First-principles data

rhombohedral AgCrSeTe (R3m), +3% biaxial strain in (0001), no Poisson relaxation; PBE; net moment: 0.75 μB per atom
Mn₂AlB₂ MAB phase; LDA; net moment: 0.00 μB per atom